DFT results

formula & case & theory & density of electronic states g(E) within roughly 0.2 eV on either side of the Fermi level [states/eV per atom] \\
\hline
lautite (AsCuS) & (001) surface plane, 10.9 Å film & r2SCAN & 0.430 \\